Calculated properties

crystal & space group & case & theory & remark & result \\
\hline
AlRu & Pm$\bar{3}$m, no. 221 & under uniaxial tension along [110], all other stress components relaxed & DFT (r2SCAN) & run without spin, though a magnetic state lies lower at the highest stress & transverse strain perpendicular to the loading direction and to [001] at 15% tensile strain -2.2 % \\
GaAs & F-43m & ordered alloy with Zn on 1 of 8 Ga sites, neutral Ga7ZnAs8 cell of symmetry F-43m, in tension along [111], other stresses relaxed & DFT (r2SCAN) & - & transverse strain along [1$\bar{1}$0] at 15% tensile strain -2.0 %; transverse strain along [1$\bar{1}$0] at 16.5% tensile strain -2.0 %; transverse strain along [1$\bar{1}$0] at 17.5% tensile strain -2.0 %; transverse strain along [1$\bar{1}$0] at 18.8% tensile strain -2.0 %; transverse strain along [1$\bar{1}$0] at 20% tensile strain -1.8 % \\
SiC & P63mc & 4H polytype, in tension along [0001], other stresses relaxed & DFT (r2SCAN) & - & transverse strain perpendicular to the loading direction and to [2$\bar{1}$$\bar{1}$0] at 15% tensile strain -0.4 %; transverse strain perpendicular to the loading direction and to [2$\bar{1}$$\bar{1}$0] at 16.2% tensile strain -0.4 %; transverse strain perpendicular to the loading direction and to [2$\bar{1}$$\bar{1}$0] at 17.5% tensile strain -0.3 % \\
AlN & P63mc & wurtzite structure, under a constant hydrostatic pressure of 4 GPa, in tension along [2-1-10], other stresses relaxed, stress and strain counted from the hydrostatic state & DFT (r2SCAN) & - & transverse strain along [0001] at 15% tensile strain -5.4 %; transverse strain along [0001] at 16.2% tensile strain -7.1 % \\
CoSi$_2$ & Fm$\bar{3}$m, no. 225 & CaF2 prototype, tensile axis ∥ [100], constant hydrostatic P = 8 GPa, other σ$_{ij}$ relaxed, σ = ε = 0 under pressure alone & DFT (r2SCAN) & run without spin, though a magnetic state lies lower at the highest stress; past the first instability in r2SCAN & transverse strain perpendicular to the loading direction and to [010] at 30% tensile strain -8.0 %; transverse strain perpendicular to the loading direction and to [010] at 32.5% tensile strain -8.4 %; transverse strain perpendicular to the loading direction and to [010] at 35% tensile strain -8.7 %; transverse strain perpendicular to the loading direction and to [010] at 37.5% tensile strain -9.0 %; transverse strain perpendicular to the loading direction and to [010] at 40% tensile strain -9.3 %; transverse strain perpendicular to the loading direction and to [010] at 42.5% tensile strain -9.5 % \\
Ru & P63/mmc & in tension along [0001], other stresses relaxed & DFT (r2SCAN) & past the first instability in r2SCAN & transverse strain perpendicular to the loading direction and to [2$\bar{1}$$\bar{1}$0] at 22.5% tensile strain -3.7 % \\
Cu & Fm$\bar{3}$m, no. 225 & under uniaxial tension along [210], all other stress components relaxed & DFT (r2SCAN) & - & transverse strain perpendicular to the loading direction and to [001] at 1% tensile strain -0.1 %; transverse strain perpendicular to the loading direction and to [001] at 2.5% tensile strain -0.2 %; transverse strain perpendicular to the loading direction and to [001] at 5% tensile strain 0.2 %; transverse strain perpendicular to the loading direction and to [001] at 6.2% tensile strain 0.6 %; transverse strain perpendicular to the loading direction and to [001] at 7.5% tensile strain 1.2 %; transverse strain perpendicular to the loading direction and to [001] at 8.8% tensile strain 2.0 % \\
Ge & Fd$\bar{3}$m, no. 227 & [100] tensile test at a constant confining pressure of 8 GPa, other stresses relaxed, stress and strain measured from the hydrostatically compressed state & DFT (r2SCAN) & past the first instability in r2SCAN & transverse strain perpendicular to the loading direction and to [010] at 22.5% tensile strain -5.3 %; transverse strain perpendicular to the loading direction and to [010] at 23.5% tensile strain -5.7 %; transverse strain perpendicular to the loading direction and to [010] at 25% tensile strain -6.2 %; transverse strain perpendicular to the loading direction and to [010] at 27.5% tensile strain -7.5 % \\